First-principles data

monoclinic Sr5MgS6 (strontium magnesium sulfide) [C2/m, #12] (uniaxially strained by +1.2% along [010]) was studied in HSE06 hybrid DFT, where its longest Mg bond length in the first coordination shell equals 2.833 Å and its mean transverse normal strain equals -0.299 %. Within r2SCAN meta-GGA, monoclinic Mg3Zn3S2Te3Se [Cm, #8] (uniaxially strained by +2% along [010]) is found to have a longest Mg bond length in the first coordination shell of 2.788 Å and a mean transverse normal strain of -0.630 %. Within r2SCAN meta-GGA, monoclinic MgSnP2O8 [C2/m, #12] (biaxially strained by -1.5% in the (100) plane) is found to have a longest Mg bond length in the first coordination shell of 2.163 Å and an out-of-plane strain normal to (100) of 0.985 %. Within r2SCAN meta-GGA, Mg2ZnO3 [Immm] (+0.8% uniaxial strain along [001]) is found to have a longest Mg bond length in the first coordination shell of 2.115 Å and a mean transverse normal strain of -0.175 %. Within r2SCAN meta-GGA, monoclinic Mg3ZnO4 (magnesium zinc oxide) [C2/m, #12] (pressurized to 4.5 GPa) is found to have a longest Mg bond length in the first coordination shell of 2.090 Å and a volume change of -2.398 %. orthorhombic MgCdSSe [Pmm2, #25] was studied in r2SCAN meta-GGA, where its longest Mg bond length in the first coordination shell equals 2.559 Å. orthorhombic SrMg2Ti2O7 (strontium magnesium titanium oxide) [Imm2, #44] was studied in r2SCAN meta-GGA, where its longest Mg bond length in the first coordination shell equals 2.201 Å. monoclinic CaMg3Se4 (calcium magnesium selenide) [Cm, #8] (pressurized to 2 GPa) was studied in r2SCAN meta-GGA, where its longest Mg bond length in the first coordination shell equals 2.780 Å and its volume change equals -10.76 %. monoclinic Mg-Pt-Au-Ga compound Mg4Pt3AuGa2 [C2, #5] (biaxially strained by +2% in the (001) plane) was studied in r2SCAN meta-GGA, where its longest Mg bond length in the first coordination shell equals 3.340 Å and its out-of-plane strain normal to (001) equals -1.842 %. Within r2SCAN meta-GGA, monoclinic MgCd2SeTe2 [Cm, #8] (pressurized to 2 GPa) is found to have a longest Mg bond length in the first coordination shell of 2.755 Å and a volume change of -4.145 %.